Calculated properties

Sr₂TiSnO₆ (strontium titanium tin oxide) (space group I4/m) was studied in DFT (PBE) (remark: doubtful: the cell and its end members may not have kept one structure), where its mixing enthalpy with respect to I4/mcm SrTiO₃ and I4/mcm SrSnO₃ equals 4.859 meV per atom.